First-principles data

* a-InGaZnO4 at a low density of 5.53 g/cm³, O atom (bonded to 1 In, 1 Ga and 1 Zn; 3.24 Å from the defect) at an O vacancy (charge +2; the missing O was bonded to 2 In and 1 Ga; nearest metals In at 2.4 Å, In at 2.5 Å, Ga at 2.9 Å, Ga at 3.0 Å and Zn at 3.1 Å): r2SCAN (remark: not checked against measurements; a learned potential made the glass; without the cell's charged background, about 0.2 eV higher per unit of positive charge; with the core hole its sign may differ) initial-state O 1s binding-energy shift (relative to its element's mean in the defect-free film) 0.23 eV, initial-state O 1s binding-energy shift (relative to the same atom without the defect) 0.16 eV
* amorphous InGaO_x (In/Ga = 1/1), O atom (bonded to 2 In and 1 Ga; 2.46 Å from the defect) at an O vacancy holding one H (charge -1; as H on metal; the missing O was bonded to 1 In and 2 Ga; nearest metals In at 1.5 Å, Ga at 1.7 Å, Ga at 2.7 Å, Ga at 3.5 Å and In at 3.7 Å): r2SCAN (remark: not checked against measurements; a learned potential made the glass; metals trap two of the electrons, and in HSE06 such forms are almost never as stable as charge +1; without the cell's charged background, about 0.2 eV higher per unit of positive charge; with the core hole its sign may differ) initial-state O 1s binding-energy shift (relative to its element's mean in the defect-free film) -0.54 eV, initial-state O 1s binding-energy shift (relative to the same atom without the defect) -0.10 eV
* a-InGaZnO (In:Ga:Zn = 2:1:1), O atom (bonded to 3 In and 1 Zn; 2.85 Å from the defect) at an O vacancy holding one H (charge +1; as H on metal; the missing O was bonded to 3 In and 1 Zn; nearest metals In at 1.9 Å, In at 2.2 Å, In at 2.3 Å, Ga at 3.5 Å and Zn at 3.5 Å): r2SCAN (remark: not checked against measurements; a learned potential made the glass; includes a lasting rearrangement of the glass; without the cell's charged background, about 0.2 eV higher per unit of positive charge; with the core hole its sign may differ) initial-state O 1s binding-energy shift (relative to its element's mean in the defect-free film) 0.25 eV, initial-state O 1s binding-energy shift (relative to the same atom without the defect) 0.32 eV
* a-InGaZnO (In:Ga:Zn = 1:3:2), O atom (bonded to 2 In, 1 Ga and 1 Zn; 3.31 Å from the defect) at an O vacancy (charge 0; the missing O was bonded to 2 In, 1 Ga and 1 Zn; nearest metals In at 1.4 Å, Ga at 1.6 Å, In at 2.5 Å, Zn at 2.6 Å and Ga at 3.7 Å): r2SCAN (remark: not checked against measurements; a learned potential made the glass; with the core hole its sign may differ) initial-state O 1s binding-energy shift (relative to its element's mean in the defect-free film) 0.06 eV, initial-state O 1s binding-energy shift (relative to the same atom without the defect) -0.20 eV
* amorphous In-Ga-Zn oxide (In:Ga:Zn = 1:2:1), O atom (bonded to 3 Ga; 3.10 Å from the defect) at an O vacancy holding one H (charge -1; as H on metal; the missing O was bonded to 1 In, 1 Ga and 1 Zn; nearest metals Ga at 1.7 Å, In at 2.1 Å, Zn at 2.5 Å, Ga at 2.9 Å and Ga at 3.1 Å): r2SCAN (remark: not checked against measurements; a learned potential made the glass; it may ionize in a larger cell; metals trap two of the electrons, and in HSE06 such forms are almost never as stable as charge +1; without the cell's charged background, about 0.2 eV higher per unit of positive charge; with the core hole its sign may differ) initial-state O 1s binding-energy shift (relative to its element's mean in the defect-free film) 0.35 eV, initial-state O 1s binding-energy shift (relative to the same atom without the defect) 0.15 eV